Within r2SCAN+rVV10, Sr4BiO7 (P21) (remark: the magnetic order is undecided) is found to have a magnetization M of 0.08 μ_B/atom. Bi₃HfGe₆O₁₈ (No. 1) was studied in DFT (r2SCAN) (remark: the magnetic order is undecided), where its magnetization M equals 0.04 μ_B/atom. Within DFT (r2SCAN), Mn2Fe3Al4 (C2/m) (remark: the magnetic order is undecided) is found to have a magnetization M of 0.00 μ_B/atom. Ag₁₆MgZn₇Si₈Se₃₂ (No. 82) was studied in r2SCANh, where its magnetization M equals 0.00 μ_B/atom. Within DFT (r2SCAN), HfF (No. 225) is found to have a magnetization M of 0.00 μ_B/atom. Rh3Cu2Sb (P-3m1) was studied in r2SCAN+rVV10, where its magnetization M equals 0.00 μ_B/atom. Within HSEsol, LaV₃O₉ (No. 20) is found to have a magnetization M of 0.00 μ_B/atom. Sc₃Se₂S (No. 71) was studied in DFT (r2SCAN), where its magnetization M equals 0.00 μ_B/atom.